Simulation summary

With DFT-r2SCAN, we obtain for cubic Rh3Sb (space group Pm-3m) a formation energy of -0.27 eV per atom.

Calculations on tetragonal ordered Ba0.5Sr0.5Hf0.5Ti0.5O3 (space group P4mm) with DFT-r2SCAN yield a formation energy of -3.52 eV per atom.

With r2SCAN+rVV10, we obtain for RbNbCl6 (space group R-3) a formation energy of -1.82 eV per atom.

With DFT-r2SCAN, we obtain for tetragonal Rh5Zn2In33Ga4 (space group P4) a formation energy of -0.15 eV per atom.

With r2SCAN+rVV10, we obtain for monoclinic Na2LiVO4 (space group Pc) a formation energy of -2.43 eV per atom.

Calculations on hexagonal LaAgPb (space group P63mc) with DFT-r2SCAN yield a formation energy of -0.62 eV per atom.

With DFT-PBE, we obtain for Rb3Cl2 (space group P-3m1) a formation energy of -1.56 eV per atom.

With DFT-r2SCAN, we obtain for CsBi2F7 (space group R-3m) a formation energy of -2.66 eV per atom.

With DFT-r2SCAN, we obtain for hexagonal Cs4Cd3 (space group P63/m) a formation energy of -0.04 eV per atom.

With DFT-r2SCAN, we obtain for BaSn2Bi (space group Cmcm) a formation energy of -0.47 eV per atom.

Calculations on cubic YCr2Ga (space group Fm-3m) with r2SCAN+rVV10 yield a formation energy of -0.18 eV per atom.

Calculations on cubic HgGa3 (space group Pm-3m) with r2SCAN+rVV10 yield a formation energy of 0.18 eV per atom.

With DFT-HSE06, we obtain for orthorhombic Na2AuSb (space group Cmcm) a formation energy of -0.51 eV per atom.

With r2SCAN+rVV10, we obtain for tetragonal KLi2F3 (space group I4/mmm) a formation energy of -3.11 eV per atom.

Calculations on tetragonal Rb2HgO2 (space group I4/mmm) with DFT-r2SCAN yield a formation energy of -1.13 eV per atom.

Calculations on orthorhombic KAuTe (space group Pmma) with BEEF-vdW yield a formation energy of -0.72 eV per atom.

With DFT-r2SCAN, we obtain for cubic PbNbO3 (space group Pm-3m) a formation energy of -2.17 eV per atom.

Calculations on AgI2Br (space group Cmcm) with vdW-DF3-opt2 yield a formation energy of -0.07 eV per atom.

With DFT-r2SCAN, we obtain for tetragonal LiNi2P2 (space group I4/mmm) a formation energy of -0.65 eV per atom.

With r2SCAN+rVV10, we obtain for trigonal Ag3AsI6 (space group P-3) a formation energy of -0.23 eV per atom.

With DFT-r2SCAN, we obtain for orthorhombic GaAlO3 (space group Pnma) a formation energy of -2.59 eV per atom.

With DFT-r2SCAN, we obtain for tetragonal MgHgPb (space group I4mm) a formation energy of -0.13 eV per atom.

With r2SCAN+rVV10, we obtain for tetragonal Mg9Se8I2 (space group P-4m2) a formation energy of -1.40 eV per atom.

With r2SCAN+rVV10, we obtain for Rb2MgCdI6 (space group Fm-3m) a formation energy of -1.20 eV per atom.

Calculations on rhombohedral NaPaO3 (space group R3c) with r2SCAN+rVV10 yield a formation energy of -3.32 eV per atom.

With DFT-r2SCAN, we obtain for hexagonal Sr2Mg2AgP3 (space group P63/mmc) a formation energy of -1.05 eV per atom.

Calculations on tetragonal BaCu8As4 (space group I4/m) with r2SCAN+rVV10 yield a formation energy of -0.28 eV per atom.

Calculations on orthorhombic NaCaNbS4 (space group Pnma) with r2SCAN+rVV10 yield a formation energy of -1.52 eV per atom.

Calculations on Hf2ZnC (space group P63/mmc) with DFT-PBE yield a formation energy of -0.54 eV per atom.

With DFT-r2SCAN, we obtain for monoclinic sodium tetrafluoroberyllate (Na2BeF4) (space group P21/c) a formation energy of -3.25 eV per atom.

With r2SCAN+rVV10, we obtain for LiGaSiTe4 (space group I-4) a formation energy of -0.44 eV per atom.

With DFT-r2SCAN, we obtain for trigonal Tl3BiAs2 (space group P3m1) a formation energy of 0.02 eV per atom.